Simulation summary

Calculations on thermal ALD of Rh on Rh(111) from Rh(MeCp)(chd), then O3, then H2 (doses: 10 Pa for 2 s then 100 Pa for 10 s then 100 Pa for 10 s, with 5 s purges, chd: 1,3-cyclohexadiene) with a mean-field microkinetic model on rev-vdW-DF2 (worse than guessing on published processes) (remark: this model missed its lab check; the model has no sink for the precursor's carbon, so any that stays limits growth; self-limited growth) yield a net Rh loading per cycle at T = 100 °C of 1.1 atoms/nm², a net Rh loading per cycle at T = 200 °C of 3.1 atoms/nm², a net Rh loading per cycle at T = 300 °C of 2.2 atoms/nm² and a net Rh loading per cycle at T = 400 °C of 1.6 atoms/nm².